Computed values

LaCo3B2 (Cmcm); r²SCAN; V/N: 12.9 A^3/atom
InOBr (Pmmn); rev-vdW-DF2; V/N: 21.7 A^3/atom
BaCd$_2$Bi$_2$ (No. 62); r²SCAN; V/N: 33.8 A^3/atom
Ba$_3$MnNbO$_7$ (No. 107); r2SCAN+U; V/N: 14.9 A^3/atom